Fe$_3$Al (Fm$\bar{3}$m) by AM05 -> net magnetic moment 1.5 μB/atom; vs measured: saturation moment per atom = 1.3 μB
wolframite-type NiMoO$_4$ (P2/c), -2% biaxial strain in the (010) plane by PBEsol (remark: not the ground state) -> net magnetic moment 0.3 μB/atom
MnCo$_3$Ga$_4$ (P4/mmm) by HISS -> net magnetic moment 1.1 μB/atom
TiPdIn (Cmcm) by r²SCAN (remark: doubtful: two programs disagree under PBEsol) -> net magnetic moment 0.2 μB/atom